Computed values

compound	symmetry	case	functional	surface energy averaged over both terminations [J m⁻²]	average of the principal surface stresses (mean of both faces, tension positive) [N/m]
(100)-oriented Mg(NO3)3 surface	Cc, No. 9	top layer O, then O and N and, on the other side, top layer O, then N	r²SCAN	0.056	0.2
(001)-oriented W3CoB3 surface	Cmcm, No. 63	top layer Co, then WB and, on the other side, top layer WB, then WB and WB	r²SCAN	3.90	4.4